PBEsol+D3(BJ) predicts that the (110) surface of beta-SrSi2 [I41/amd] (4.7 Å film) (remark: doubtful: it includes the strain energy of another functional's geometry) has a γ_surf of 1.0 J/m2. PBEsol predicts that a (010)-oriented surface of CrAlB₃ [Cm] (4.4 Å film) (remark: doubtful) has an average nearest-neighbour interatomic distance of 1.859 Å, a film thickness measured between the outermost atomic centers of 3.474 Å and a shortest interatomic contact of 1.652 Å. PET-OMat-S+D3(BJ) (machine-learned potential) gives a vanadium atom occupying a titanium lattice site in TiSn₂S₆ [P3̄m1] (1 in 4) a ΔE_sub of 1.8 eV. PBEsol gives a (100)-oriented surface of PtCoAl [I4mm] (5.5 Å film) a γ_surf of 1.9 J/m2. PET-MAD-S 1.6 (machine-learned potential) gives W2MoSi3Ge3 [C2] an E_form of -0.1 eV/atom. PBE+D3(BJ) predicts that In₃SbP₂ [I4̄m2] has a calculated electronic band gap of 0.0 eV. r2SCAN+rVV10 predicts that a neutral missing nitrogen atom (next to 4 Al and 2 Sc) in ScAlN₂ [P4/mmm] (64-atom cell, from the pure elements) has a formation enthalpy of 4.1 eV. r2SCAN0 gives a neutral gallium interstitial in InGa₃AlAs₅ [Cm] (30-atom cell) (remark: doubtful) a total spin moment ms of the cell of 0.000 Bohr magnetons and a max. atomic spin moment ms of 0.000 Bohr magnetons. AM05 predicts that a neutral Ti-on-Ta antisite in TiTaC2 [R-3m] (28-atom cell, from the pure elements) (remark: doubtful: it includes the strain energy of another functional's geometry) has a formation enthalpy of -0.4 eV. LDA gives a tin atom occupying a phosphorus lattice site (site 2 of 5) in Ga₄Al₄P₅As₃ [Cm] (1 in 10) (remark: doubtful: it includes the strain energy of another functional's geometry) a ΔE_sub of 2.3 eV. PBEsol gives neutral antisite selenium on the sulfur sublattice (site 2 of 3) in a sheet of Hf₂ZrSeS₅ (36-atom cell, from the pure elements) a formation enthalpy of 0.4 eV. PBEsol+D3(BJ) predicts that neutral antisite selenium on the mercury sublattice in CdHgBe₃Se₅ [Imm2] (50-atom cell, from the pure elements) (remark: doubtful: it includes the strain energy of another functional's geometry) has a formation enthalpy of 1.3 eV. LDA predicts that a tantalum atom occupying a hafnium lattice site (site 3 of 3) in Hf₅Zr₂N₇ [Immm] (20% Ta) has a N(E) within ~0.4 eV of EF of 0.320 states/eV per atom. GLLB-SC predicts that CdZnTe2 [P3m1] has a calculated direct band gap of 1.316 eV. r²SCAN gives a 2D sheet of NbSSe [P6₃mc] (4 layers) a N(E) within ~0.2 eV of EF of 0.882 states/eV per atom. vdW-DF-C09 gives a (100)-oriented surface of α-CuV₂O₆ [P1̄] (10.0 Å film) (remark: doubtful) a max. atomic spin moment ms of 0.224 Bohr magnetons. rigid-ion Morse (force field) gives Ti₃SiO₈ [C222] an atomic volume of 11 Å³/atom. LDA predicts that Ta₂SnSe₆ [C2/m] has a N(E) within ~0.2 eV of EF of 0.339 states/eV per atom. PBE predicts that ScGaBiAlO₆ [R3] has a single-crystal elastic constant C33 of 203.7 GPa, a single-crystal elastic constant C44 of 63.62 GPa, a maximum zone-centre vibrational frequency of the computational cell of 658.6 cm⁻¹, a formation energy referenced to the R3 phases of ScGa₂AlO₆ and ScBi₂AlO₆ of -13.23 meV per atom, an isotropic Poisson ratio (VRH) of 0.288 and a speed of sound (longitudinal, polycrystalline) of 6.009 km s⁻¹. PET-OMAD-S (machine-learned potential) predicts that HfZrN [Pmn21] (remark: doubtful: the cell is unstable against strain in DFT) has a K0 of 176 GPa. r²SCAN gives a (101̄0)-oriented surface of KSnAs [P6₃mc] (10.7 Å film) a WF of 3.1 eV. LDA gives ScNbO₄ [Cmc2₁] (remark: doubtful) a hole effective mass mh* harmonically averaged over directions of 1.534 m0. PBE0@PBE predicts that Hf₄SnGeSi₂O₁₆ [P4̄m2] has a calculated width of the largest electronic gap close to EF of 6.359 eV and a calculated gap between the highest occupied and lowest unoccupied levels of 6.359 eV. r²SCAN predicts that Ta₅VN₆ [P6̄] has a N(E) within ~0.4 eV of EF of 0.155 states/eV per atom. PBE+D3(BJ) predicts that a (101̄0)-oriented surface of layered hexagonal AlN (5.7 Å film) has a conduction band minimum below the vacuum level of 3.3 eV. In experiments on AlN (wurtzite, P63mc), the electron affinity is 1.9 eV (298 K). RPBE predicts that the (100) surface of YMnAs2 [P4/nmm] (7.7 Å film) has a magnetization M of 0.6 μB per atom. PBEsol gives neutral antisite tin on the hafnium sublattice (8-fold site) in Hf₂SnSiO₈ [I4̄m2] (24-atom cell, from the pure elements) a formation enthalpy of 6.9 eV. vdW-DF-cx predicts that Cr₂Tl [I4/mmm] has a N(E) within ~0.2 eV of EF of 0.901 states/eV per atom and an average band velocity magnitude at EF of 3.046 10⁵ m/s. PBE predicts that RhNi₂Al₃ [C2/m] has a N(E) within ~0.4 eV of EF of 0.465 states/eV per atom. LDA gives NaNbSeS [P-6m2] (remark: without LO-TO splitting) a highest optical phonon frequency at Γ of 414 cm⁻¹. PET-OMat-S (machine-learned potential) predicts that an indium atom occupying a tin lattice site in Sn₂SeTe [R3̄m] (1 in 14) has a ΔE_sub of -0.1 eV. r²SCAN gives an antimony atom occupying a tin lattice site (5-fold site) in LaCu₂Sn₂ [P4/nmm] (25% Sb) an a of 4.492 Å, a unit-cell edge length c of 10.65 Å, a doped-site bond distance d_avg, averaged over the 5 nearest neighbours of 2.617 Å and an atomic volume change ΔΩ/Ω0 of 0.058 %.